{"compound": "trigonal RbTlThBr6", "space_group": "No. 163", "method": "r²SCAN+rVV10 shifted to the HSE06 gap", "ordinary-ray index of refraction at a wavelength of 589 nm": 1.89, "RI at 589 nm (along c)": 1.85}